DFT results

## HfRh2Al5 [I4/mmm], neutral Hf-on-Al antisite (13-fold site), 40-atom cell
DFT-r2SCAN results
DOS within ~0.4 eV of EF: 0.369 states/eV per atom

## ordered Sn₁.₅Ge₁.₅N₄ [Imm2, No. 44]
DFT-HSE06 results
remark: doubtful: two programs disagree under PBEsol
ΔHf: 0.22 eV/atom